Simulation summary

Zr₃Cu₂Zn (Fd-3m, No. 227) was studied in rSCAN, where its N(E) within ~0.4 eV of EF equals 0.985 states/eV per atom.

Within PBEsol, WCr₃O₈ (Pm, No. 6) is found to have a N(E) within ~0.4 eV of EF of 0.333 states/eV per atom, a spin polarization near EF of 76.39 % and a highest spin moment of any atom of 2.574 μ_B.

Within LDA (VWN), Nb₅Sn₃ (I4/mcm, No. 140) is found to have a N(E) within ~0.4 eV of EF of 0.572 states/eV per atom.

Ni7Si4 (P-6m2) (+1% biaxial strain in the (0001) plane, other dimensions held) was studied in PBE, where its N(E) within ~0.4 eV of EF equals 0.495 states/eV per atom.